DFT-r2SCAN gives a Ge–O defect pair (Ge<sub>Si</sub>–O<sub>C</sub>) in 4H-carborundum (space group P6<sub>3</sub>mc) (4H polytype, charge 0, on the Si site with 4 C at 1.89 to 1.90 Å and the C site with 4 Si at 1.89 Å, atom: Si with 1 O at 1.68 Å and 3 C at 1.84 to 1.91 Å, 1.7 Å from the defect) a ground-state q<sub>Bader</sub>(Si) of 2.87 e and a Si Bader charge variation ΔQ with respect to the perfect lattice of 0.11 e.

DFT-r2SCAN predicts that substitutional Ir on the Si site in β-trisilicon tetranitride (charge +1, atom: Si with 4 N at 1.70 to 1.76 Å, 2.9 Å from the defect) has a ground-state q<sub>Bader</sub>(Si) of 3.08 e and a Si Bader charge variation ΔQ with respect to the perfect lattice of 0.00 e.

r2SCAN on r2SCAN+rVV10 geometries gives a surface Si atom (bonded to 3 O, and to O of the adsorbate; 1.3 Å below the adsorbate-free surface's top heavy atom) beside reacted AlMe2(OiPr) (inserted into a surface Si-O bond) on amorphous SiO<sub>2</sub> after drying, with 1.4 free OH/nm² and exposed, strained Si centers (at a coverage of 0.69/nm²) (remark: one small patch, and a learned potential made the glass; the surface is metastable, as it has a lower form; other products may be lower) a ground-state partial charge on Si from Bader analysis of 3.21 e and a final-state Bader charge of Si, including the core-hole charge of 3.43 e.

r2SCAN on r2SCAN+rVV10 geometries predicts that a Si atom (in H4NSi3; bonded to H and N, and to 2 Ru and Al of the surface) of reacted trisilylamine (split into H4NSi3 (on Al and Ru) and 5 × H (on Ru)) on clean RuAl(110) (at a coverage of 1.00/nm²) (remark: other products may be lower) has a ground-state partial charge on Si from Bader analysis of 1.76 e, a final-state Bader charge of Si, including the core-hole charge of 0.82 e and a ΔN<sub>Bader</sub> of the adsorbate (core-hole state minus ground state, overestimates charge transfer) of 1.54.

r2SCAN on r2SCAN+rVV10 geometries predicts that a Si atom (bonded to 3 H and N) of intact adsorbed SiH3(NiPr2) on clean α-Al<sub>2</sub>O<sub>3</sub>(0001) (at a coverage of 0.73/nm²) (remark: at best metastable, as a reacted form is lower) has a ground-state partial charge on Si from Bader analysis of 2.71 e, a final-state Bader charge of Si, including the core-hole charge of 1.94 e and a ΔN<sub>Bader</sub> of the adsorbate (core-hole state minus ground state, overestimates charge transfer) of 0.11.

r2SCAN on r2SCAN+rVV10 geometries predicts that a surface Si atom (bonded to 3 Co and 2 Si, and to Al of the adsorbate; level with the adsorbate-free surface's top heavy atom; one of 3 alike) beside reacted AlHMe2 (split into CH3Al (on Co and Si), H (on Co and Si) and CH3 (on Si)) on adsorbate-free CoSi<sub>2</sub>(111) cut to expose an intact Si-Co-Si sandwich layer (at a coverage of 0.91/nm²) (remark: other products may be lower) has a ground-state partial charge on Si from Bader analysis of 0.19 e, a final-state Bader charge of Si, including the core-hole charge of -0.66 e and an initial-state Si 2p3/2 CLS range over like atoms (max − min) of 0.06 eV.

r2SCAN on r2SCAN+rVV10 geometries gives a surface Si atom (bonded to 3 Si, and to N of the adsorbate; 0.4 Å below the adsorbate-free surface's top heavy atom) beside reacted SiH3(NiPr2) (split into C6H16NSi (on Si) and H (on Si)) on bare Si(100), with buckled dimers (p(2×2)) (coverage 0.85 per nm²) (remark: other products may be lower) a ground-state partial charge on Si from Bader analysis of 0.20 e and a final-state Bader charge of Si, including the core-hole charge of -0.63 e.

DFT-r2SCAN gives substitutional C on the N site in orthorhombic disilicon dinitride oxide (Si<sub>2</sub>N<sub>2</sub>O) (space group Cmc2<sub>1</sub>) (charge -1, atom: Si with 1 O at 1.65 Å, 1 C at 1.73 Å and 2 N at 1.75 to 1.76 Å, 1.7 Å from the defect) a ground-state q<sub>Bader</sub>(Si) of 3.04 e and a Si Bader charge variation ΔQ with respect to the perfect lattice of -0.09 e.

r2SCAN on r2SCAN+rVV10 geometries gives a Si atom (in C3H9Si; bonded to 3 C, and to 3 Ru of the surface) of reacted SiMe3Cl (split into C3H9Si (on Ru) and Cl (on Ru)) on bare Ru(0001) (coverage 0.99 per nm²) (remark: other products may be lower) a ground-state partial charge on Si from Bader analysis of 2.09 e, a final-state Bader charge of Si, including the core-hole charge of 1.13 e and a ΔN<sub>Bader</sub> of the adsorbate (core-hole state minus ground state, overestimates charge transfer) of 1.03.

r2SCAN on r2SCAN+rVV10 geometries predicts that a surface Si atom (bonded to H, Si and Ge, and to C of the adsorbate; level with the adsorbate-free surface's top heavy atom) beside reacted ZnEt2 (split into C2H5Zn (on Ge) and C2H5 (on Si)) on Si0.5Ge0.5(100)-(2×1), with one H on each dimer atom (coverage 0.82 per nm²) (remark: one random arrangement of the alloy; other products may be lower) has a ground-state partial charge on Si from Bader analysis of 1.43 e and a final-state Bader charge of Si, including the core-hole charge of 0.26 e.

r2SCAN on r2SCAN+rVV10 geometries gives a surface Si atom (bonded to 4 Ti and 3 Si, and to Ge of the adsorbate; 0.1 Å below the adsorbate-free surface's top heavy atom; one of 2 alike) beside intact adsorbed GeH4 on clean C54-TiSi<sub>2</sub>(001) (at a coverage of 0.64/nm²) (remark: the thin slab distorts; the surface is metastable, as it has a lower form; partly dissociated, with a bond stretched by over 18%; at best metastable, as a reacted form is lower) a ground-state partial charge on Si from Bader analysis of -0.53 e and a final-state Bader charge of Si, including the core-hole charge of -1.09 e.

r2SCAN on r2SCAN+rVV10 geometries predicts that a surface Si atom (bonded to 4 Ni and Si, and to Cl of the adsorbate; 0.1 Å above the adsorbate-free surface's top heavy atom; one of 3 alike) beside reacted MoCl5 (split into Cl4Mo (on Ni and Si) and Cl (on Si)) on clean NiSi(010) (Pnma setting, b the shortest axis) (at a coverage of 0.89/nm²) (remark: the thin slab distorts; the surface is metastable, as it has a lower form; other products may be lower) has a ground-state partial charge on Si from Bader analysis of 0.67 e, a final-state Bader charge of Si, including the core-hole charge of -0.11 e and an initial-state Si 2p3/2 CLS range over like atoms (max − min) of 0.11 eV.

r2SCAN on r2SCAN+rVV10 geometries gives a Si atom (bonded to 2 H, and to 3 Cu of the surface) of intact adsorbed Si3H8 on bare Cu(111) (coverage 1.14 per nm²) (remark: partly dissociated, with a bond stretched by over 18%) a ground-state partial charge on Si from Bader analysis of 1.25 e, a final-state Bader charge of Si, including the core-hole charge of 0.23 e and a ΔN<sub>Bader</sub> of the adsorbate (core-hole state minus ground state, overestimates charge transfer) of 1.27.

DFT-r2SCAN predicts that a Si atom (bonded to 5 O at 1.71 to 1.90 Å and 1 N at 1.98 Å; bonded to the added O; 2.1 Å into the amorphous SiO2 from the electrode's outer plane) at interstitial O (2.0 Å into the amorphous SiO2 from the electrode's outer plane) in a stack of TiN(001)/a-SiO<sub>2</sub>/TiN(001) (+1.7 O/nm²) (remark: one small model of the interface) has a Bader partial charge q of silicon (ground state) of 3.31 e and a number of extra electrons on the core-ionised atom in bands within approximately 1 eV of the Fermi level of 0.06.

r2SCAN on r2SCAN+rVV10 geometries predicts that a Si atom (bonded to N and 3 C) of intact adsorbed SiMe3(NMe2) on pristine molybdenum (110) substrate (at a coverage of 0.89/nm²) (remark: at best metastable, as a reacted form is lower; the hole is probably overscreened in this small cell) has a final-state Bader charge of Si, including the core-hole charge of 2.03 e and a ΔN<sub>Bader</sub> of the adsorbate (core-hole state minus ground state, overestimates charge transfer) of 0.43.